Simulation summary

[r2SCAN+SOC] Ta8Ir (#139): electronic density of states near the Fermi level (within about 0.4 eV) = 0.908 states/eV per atom